[HSE06 on r2SCAN geometries] reduced-density amorphous InGaZnO4 (ρ = 5.24 g cm⁻³), In atom (neighbours O at 2.13, 2.18, 2.18, 2.23, 2.25 and 2.31 Å; nearest metal Zn at 3.17 Å; 3.55 Å from the defect) at interstitial H (charge 0; as H on metal; nearest metals Zn at 1.8 Å, In at 2.4 Å, Zn at 2.6 Å, In at 2.7 Å and Zn at 2.8 Å) (remark: a learned potential made the glass; the structure isn't a minimum in HSE06; this method's Ga and In couplings were 30 to 70% too small in two measured radicals; the isotropic part lacks core polarization; this form is never the stable one in HSE06): isotropic hyperfine parameter a for In-115 = -35.0 MHz, principal ¹¹⁵In hyperfine coupling constant of least magnitude = -34.3 MHz, intermediate-magnitude principal value of the ¹¹⁵In hyperfine tensor = -35.0 MHz, largest-magnitude principal value of the ¹¹⁵In hyperfine tensor = -35.7 MHz